First-principles data

| formula | case | functional | remark | result |
|---|---|---|---|---|
| amorphous Si3N4 surface with 4.3 F atoms and 4.3 NH groups per nm² | MoCl5 adsorbed, 1.16 nm² cell | r2SCAN+rVV10 | one patch of a glass that a learned potential made; the slab has a lower form | minimum Mo(molecule)–N(surface) distance 2.30 Å; minimum Cl(molecule)–H(surface) distance 2.37 Å; adsorption-induced elongation of the molecule's longest-stretched Mo-Cl bond 5 %; adsorbate net charge from Bader analysis -0.15 e |
| bare TiN(100) surface | MoO2Br2 adsorbed on a full inhibitor layer of bis(dimethylamino)dimethylsilane (bound by SiMe2(NMe2)2 → SiC4H12N* + C2H6N*; 1.1 per nm²), 1.78 nm² cell | r2SCAN+rVV10 | - | minimum Mo(molecule)–N(surface) distance 2.19 Å; minimum O(molecule)–Ti(surface) distance 1.87 Å; h(Mo) of the precursor above the uppermost heavy atom of the unperturbed layer -0.9 Å; adsorbate net charge from Bader analysis -1.57 e |